Crystal	Space group	Case	Functional	Result
trigonal In<sub>2</sub>AlSb<sub>3</sub>	P3m1, trigonal	lead-on-aluminum substitution, 1 out of 4	PBE	theoretical HOMO-LUMO gap 0.000 eV
rhombohedral Li<sub>3</sub>InGa(11-20) surface	R3m, rhombohedral	slab thickness = 9.2 Å	PBE	mean distance to the closest neighbouring atom 2.733 Å; vertical distance between the film's topmost and bottommost nuclei 7.543 Å; minimum distance between any two atoms 2.688 Å
vulcanite (CuTe)	Pmmn, orthorhombic	2D sheet, 1L	PBE+D3(BJ)	mean distance to the closest neighbouring atom 2.591 Å; thickness between the outermost atoms 3.904 Å; lattice parameter a 3.171 Å; b-axis length 3.957 Å
HfNb2	P-3m1	(11-20) surface, 9.4 Å film	PBEsol	mean distance to the closest neighbouring atom 2.734 Å; vertical distance between the film's topmost and bottommost nuclei 7.107 Å; minimum distance between any two atoms 2.660 Å